solid Mn(C13H23)2 (C13H23 has SMILES C=C(C=C([CH2-])C(C)(C)C)C(C)(C)C), molecular crystal, SG C2/c, 4 f.u./primitive cell | r2SCAN-D4//rev-vdW-DF2 (remark: the same calculation in rev-vdW-DF2 missed its lab check on differences between like compounds) | static sublimation energy without vibrational contributions: 124.8 kJ/mol | approximate solid-to-gas enthalpy change at 298 K (static energy change − 2RT): 119.9 kJ/mol | D4 term of the sublimation energy excluding zero-point and thermal effects: 90.1 kJ/mol
In1 P1 (space group #216), P recoil, 15.7 eV PKA bonded to 4 In, 144-atom supercell, 0 K, recoil along [-0.08 -1 -0.75], 33° from the direction to a bonded neighbor, impact parameter 0.7 Å relative to the P atom 4.1 Å ahead, single trajectory | r2SCAN molecular dynamics | t(E_pot,max): 235.4 fs | recoil atom displacement at peak potential energy: 5.04 Å | minimum In–In distance reached in the cell: 2.51 Å | shortest In-P interatomic distance in the supercell during the trajectory: 1.82 Å | minimum P–P distance reached in the cell: 1.85 Å
amorphous oxide of Ga and Zn in the atomic ratio 2:1, Ga atom (bonded to 4 O; 3.81 Å from the defect) at an O vacancy (charge 0; the missing O was bonded to 2 Ga and 1 Zn; nearest metals Zn at 1.3 Å, Ga at 1.6 Å, Ga at 2.8 Å, Ga at 3.2 Å and Ga at 3.5 Å) | r2SCAN (remark: not checked against measurements; a learned potential made the glass; includes a lasting rearrangement of the glass; with the core hole its sign may differ) | Ga 1s binding energy shift without final-state effects, relative to the Ga average in the defect-free film: 0.24 eV | Ga 1s BE shift (initial state only, same atom, defective minus pristine): -0.07 eV
dissociation of adsorbed H2 into 2 adsorbed H on Al/Rh-terminated RhAl(110) precovered with CH3 at 8.9 per nm², surface cell area 1.01 nm² | optB88-vdW//rev-vdW-DF2 (remark: the same calculation in rev-vdW-DF2 missed its lab check on clean surfaces' barriers; getting through the layer probably has a higher barrier; it binds differently on the clean surface) | change in apparent activation energy relative to the clean surface, both measured from the gas phase: 0.60 eV
diamond cubic Si (space group #227), defect pair of substitutional Se and substitutional Zn, charge +1, spin 1/2, about Cs symmetry, nucleus: Si with 4 Si at 2.36 to 2.37 Å, 3.82 Å from the atom with the most spin, mean of 2 alike | PBEsol on HSE06 geometries (remark: probably depends on the cell's size) | net spin within the atom's Voronoi cell: 0.023 electrons
amorphous In-Ga-Zn oxide (In:Ga:Zn = 1:1:2), O atom (of a hydroxyl; neighbours Zn at 2.00 Å (which has 4 O), Zn at 2.05 Å (3 O), Zn at 2.05 Å (6 O); H at 0.980 Å; 0.98 Å from the defect) at interstitial H (charge -1; as a hydroxyl; nearest metals Zn at 2.5 Å, Zn at 2.5 Å, Zn at 2.7 Å, Ga at 2.8 Å and In at 3.1 Å) | LAK ΔSCF on r2SCAN geometries (remark: a learned potential made the glass; it may ionize in a larger cell; metals trap two of the electrons, and in HSE06 such forms are almost never as stable as charge +1; includes a lasting rearrangement of the glass; without the cell's charged background, about 0.2 eV higher per unit of positive charge) | O 1s BE shift vs. mean O BE of the defect-free film: 0.80 eV
clean GaAs(110) surface, etch step *GaCl2 + Cl2(g) → *GaCl2-Cl + Cl (on 1 As), where Cl is shared with Ga (Cl2 splitting its Cl-Cl bond; once the site has reacted with 2 Cl2), 1.35 nm² surface cell | RPBE//r2SCAN+rVV10 (remark: not checked against measurements; a barrierless path may exist; a higher saddle may lie on the way; a lower path may exist; the molecule first splits at other atoms; the saddle covers only a later part of the step; the saddle covers only part of the step) | energy barrier for the reverse reaction: 0.20 eV
gaseous SePhCl, name: chloro(phenyl)selenium | CCSD(T)//ωB97X-D3(BJ) (remark: not checked against measurements) | vertical ionization energy: 8.70 eV | first adiabatic ionization energy: 8.24 eV | EA (vertical): 0.50 eV | adiabatic electron affinity (EA_a): 1.69 eV | vertical photodetachment energy of the anion: 2.98 eV
Au diffusion along the coincidence interface of Rh(111) with Ti-terminated TiN(111), matched at 16:13 surface cells, rotated by 13.9°, TiN strained by -0.4% and -0.4% | PBEsol (remark: the same calculation in r2SCAN missed its lab check; an idealized interface; metastable, as the host can rebuild around the defect) | Au–V pair migration energy along [-101] (Rh sites): 2.05 eV | Au–V pair migration energy along [1-21] (Rh sites): 2.05 eV
bixbyite In2O3 (space group Ia-3), Te on O's site, net spin 1 μB at charge +3 and 0 μB at charge +2, in a metastable form at charge +2 | HISS (remark: it has rearranged away from the named sites; one charge is never the lowest (negative U); from an extrapolated curve; such barriers missed their lab check, and real ones can be far lower) | classical barrier to electron trapping by the defect in charge state +3, from configuration-coordinate curves: 0.02 eV
interstitial F in amorphous InGaZnO4 of low density (5.53 g/cm³), mean over 3 sites with 1 In + 1 Zn around the defect's anion | HSE06 (remark: a learned potential made the glass; not checked against measurements; a lower hop is often missed; one hop doesn't show how mobile it is) | lowest barrier to a single site-to-site hop of F, q = -1: 1.38 eV
monoclinic ZrO2 (space group P21/c), N on O's site next to N on O's site, charge +1, spin 1/2, on the O site with 3 Zr at a mean 2.09 Å and the O site with 3 Zr at a mean 2.09 Å, about C1 symmetry, nucleus: Zr with 6 O at 2.09 to 2.27 Å and 1 N at 2.22 Å, 3.03 Å from the atom with the most spin | DD-PBE0 on HSE06 geometries | ⁹¹Zr nuclear quadrupole coupling constant (NQCC): -28.9 MHz | net spin within the atom's Voronoi cell: 0.038 electrons
α-cristobalite SiO2(101) surface with 4.9 single silanol groups per nm², C atom (in C13H17HfO; bonded to 3 H and C; one of 2 alike) of the adsorbed product of the step O-H* + Hf(MeCp)2Me(OMe) → O-Hf(MeCp)2(OMe)* + CH4, θ = 0.61 nm⁻² | HSE06 ΔSCF on r2SCAN+rVV10 geometries (remark: not checked against measurements; the product may have lower forms) | core-level C 1s binding-energy shift (relative to C bonded to 3 H and C in gaseous Hf(MeCp)2Me(OMe)): -0.22 eV
interstitial B at the coincidence interface of tetragonal WSi2(110) with Ta-terminated WC-type TaN(0001), one solute atom per 0.71 nm², matched at 4:9 surface cells, rotated by 0.2°, TaN strained by 3.1% and 2.3% | PBEsol (remark: the same calculation in r2SCAN missed its lab check; an idealized interface, with no sites tried inside the TaN; the conductor would break within itself first) | change in Griffith work of interfacial separation per solute atom (Rice-Wang, negative if embrittling), solute on the TaN fracture surface: -0.34 eV
Al(100) slab, initially bare, with I surface coverage of 3.1 atoms per square nanometre, reaction HI(g) → I(surface) + 1/2 H2(g), 1.27 nm² surface cell | rev-vdW-DF2//r2SCAN+rVV10 (remark: r2SCAN+rVV10 missed its lab check; a rebuilt layer, which a real surface needn't reach) | mean ΔE_rxn from zero up to this coverage: -1.41 eV
amorphous In-Ga-Zn oxide (In:Ga:Zn = 1:4:1), O atom (neighbours Ga at 1.83 Å (which has 4 O), Ga at 1.90 Å (4 O), Zn at 2.00 Å (4 O); 2.4 Å from the defect) at an O vacancy (charge +2; the missing O was bonded to 2 Ga and 1 Zn; nearest metals Ga at 2.3 Å, Zn at 2.4 Å, Ga at 2.6 Å, Ga at 3.5 Å and Ga at 3.6 Å) | r2SCAN (remark: not checked against measurements; a learned potential made the glass; without the cell's charged background, about 0.2 eV higher per unit of positive charge; with the core hole its sign may differ) | O 1s binding energy shift without final-state effects, relative to the O average in the defect-free film: 0.60 eV | O 1s BE shift (initial state only, same atom, defective minus pristine): 1.21 eV